{"compound": "Ba6SnGeO2", "space_group": "Fm-3m", "method": "LDA", "K0 [GPa]": 46}